With RPBE//r²SCAN+rVV10, we obtain for the ligand transfer Cl* + Zn(C2H5)2 → C2H5* + ZnCl(C2H5), which hands C2H5 to a top Zn atom (originally bonded to 4 Cl) on δ-ZnCl2(100) (1.82 nm² cell) (remark: not checked against measurements) an adsorption energy before reaction (negative if bound) of 0.48 eV, a reaction energy (from the separated reactants to the separated products) of 0.56 eV, a reaction energy (from the separated reactants to the adsorbed products, before desorption) of 1.19 eV, a desorption energy of the gaseous product of -0.63 eV and a reaction energy (from the separated reactants to the separated products, in the surface's lowest form found) of 0.47 eV.
With HSE06//r²SCAN+rVV10, we obtain for GaN (10-10) slab with every top Ga bonded to one OH and every top N to one H, plus 4.1 adsorbed HCl per nm² (0.99 nm² cell) (remark: a rebuilt layer, which a real surface needn't reach) a highest occupied level of the slab's upper half (relative to vacuum) of -8.47 eV and a lowest unoccupied level of the slab's upper half (relative to vacuum) of -4.58 eV.
Calculations on a random distribution of Ni on the Mo sublattice of cubic Mo (Im-3m) (3.0 per 100 lattice sites) with PBEsol yield a typical distance from Ni to the nearest Ni of 5.29 Å, a typical distance from Ni to the nearest Mo of 2.68 Å and a typical distance from Mo to the nearest Mo of 2.68 Å.
With r²SCAN with HSE06 band edges, we obtain for a Mo interstitial in tetragonal InAlP₂ (P-4m2) (in the growth that favours it most, with chemical potentials relative to the elements of -0.66 eV for Mo) (remark: a lower state may be missing; the defect may not keep this charge in a larger cell; not checked against measurements) a formation energy with Fermi level at valence band top (charge -1) of 6.79 eV.
With DD-r²SCAN, we obtain for a S atom occupying an O lattice site in HfZrO₄ (Pc) (on the O site with 2 Hf + 2 Zr neighbours at a mean 2.19 Å, net spin 1 μB at charge +5 and 0 μB at charge +4, in a metastable form at charge +5) (remark: it has rearranged away from the named sites; one charge is never the lowest (negative U); an unsure charge correction; a lower structure may be missing; the host also self-traps holes; such barriers missed their lab check, and real ones can be far lower) a classical capture barrier from the configuration-coordinate curves (hole capture at charge +4) of 0.07 eV and a Marcus capture barrier (hole capture at charge +4) of 0.08 eV.
With r2SCAN, we obtain for O_i in a-In-Ga-Zn-O (In:Ga:Zn = 3:1:1) (at a site where it rests at charge 0 as a peroxide ion, with O bonded to Zn at 1.99 Å, In at 2.18 Å, and O bonded to In at 2.15 Å, In at 2.24 Å, In at 2.64 Å) (remark: a learned potential made the glass; not checked against measurements, and a related check on crystals missed; a single hole may be bound too weakly; one site in one model) a transition level below conduction band (0/-1) of 0.00 eV and a transition level above valence band (0/-1) of 1.14 eV.
With PBEsol, we obtain for Ge on Zr's site next to a vacancy of Zr in rock-salt ZrN (Fm-3m) (in the lowest form on its migration path) (remark: a rival form or path lies close; not checked against measurements) a lowest principal value of the elastic dipole (positive if it expands the crystal) of -4.0 eV, a middle principal value of the elastic dipole (positive if it expands the crystal) of -3.3 eV and a highest principal value of the elastic dipole (positive if it expands the crystal) of -3.3 eV.
With optB88-vdW//rev-vdW-DF2, we obtain for the surface step SiI(ads) → I(ads) + Si(ads) on Mo₅Si₃(110) with Si termination (remark: the same calculation in rev-vdW-DF2 missed its lab check; an earlier saddle may be higher) an activation barrier from the adsorbed reactant of 0.08 eV.
Calculations on an ordered monolayer of the sulfonic acid C10H5F17O3S (R-SO3H → RSO3* + ½ H2, R = 1H,1H,2H,2H-perfluorodecyl) on unmodified gold (111) with r²SCAN+rVV10 on rev-vdW-DF2 geometries (remark: this kind of calculation missed its lab check; without the herringbone reconstruction) yield a packing density with the lowest energy per molecule (out of 2.29, 2.75 and 3.43) of 3.43 molecules/nm².
With optB88-vdW on rev-vdW-DF2 geometries, we obtain for an ordered monolayer of the amine C6H7N (R-NH2 → RNH2*, R = phenyl) on unmodified copper (100) (4.51 molecules per nm², 2 per cell) (remark: this kind of calculation missed its lab check; such changes were mostly too negative; noisy by about 0.05 eV; not every molecule is bonded to the surface) a change in work function on coating of -1.27 eV.
With ωB97M(2) with measured sublimation enthalpies and rev-vdW-DF2's formation energy of the solid, we obtain for MoSi₂(s) formation via Mo(C₆H₆)₂(g) + 2 SiH₃CH₃(g) → MoSi₂(s) + 7 C₂H₂(g) + 5 H₂(g) (remark: the same calculation in ωB97M-V missed its lab check) a reaction enthalpy at 298 K of 13.48 eV.
With r²SCAN on HSE06 geometries, we obtain for a B atom occupying a Si lattice site complexed with O on the N site in sinoite (Si₂N₂O) (charge +1, spin 1/2, about C1 symmetry, nucleus: N with 3 Si at 1.70 to 1.75 Å, 2.72 Å from the atom with the most spin) a quadrupole coupling eQVzz/h of ¹⁴N of -1.76 MHz and a net spin on the atom (in its Voronoi cell) of 0.062 electrons.
With HSE06 on r²SCAN geometries, we obtain for an O atom (bonded to 3 Zn; to 1 Ga and 3 Zn without the defect; 3.31 Å from the defect) at interstitial H (charge -1; as a hydroxyl; nearest metals Ga at 2.3 Å, Zn at 2.6 Å, In at 2.7 Å, Ga at 2.8 Å and In at 2.8 Å) in amorphous In-Ga-Zn oxide (In:Ga:Zn = 3:1:2) (remark: such values missed their lab check; a learned potential made the glass; it may ionize in a larger cell; metals trap two of the electrons, and in HSE06 such forms are almost never as stable as charge +1) a quadrupole coupling C_Q of ¹⁷O of -3.42 MHz.
Calculations on the reaction N-H* + Ta(OEt)5 → N-Ta(OEt)4* + EtOH (first ligand exchange) on β-Si₃N₄(0001) (NH₂: 6.0/nm², NH: 6.0/nm²) (1.50 nm² cell) with r²SCAN+rVV10 yield a H-O distance at the transition state (a bond that the reaction forms) of 1.14 Å, a Ta-N distance at the transition state (a bond that the reaction forms) of 2.17 Å, a N-H distance at the transition state (a bond that the reaction breaks) of 1.39 Å, a Ta-O distance at the transition state (a bond that the reaction breaks) of 2.24 Å and a lower bound on the transition state's imaginary frequency of 778 cm-1.
With HSE06 on r²SCAN geometries, we obtain for a Ga atom (bonded to 4 O; 3.45 Å from the defect) at interstitial H (charge -1; as H on metal; nearest metals Ga at 1.5 Å, In at 2.3 Å, Ga at 2.3 Å, Ga at 3.5 Å and Ga at 3.5 Å) in amorphous In-Ga-O with In:Ga = 1:5 (remark: such values missed their lab check; a learned potential made the glass; usually not the lowest form at this charge; includes a lasting rearrangement of the glass) a quadrupole coupling C_Q of ⁷¹Ga of 30.3 MHz.
Calculations on an O vacancy with added N near the interface of amorphous ZrO2 on amorphous SiO2 (1.2 Å into the amorphous ZrO2 from interface 1) with r2SCAN (remark: one site in one model; the defect moves or rebonds away from this site; includes a wider rearrangement of the stack; not checked against measurements) yield a binding energy (positive if bound) relative to a free N atom (charge +1 before and after) of 4.26 eV.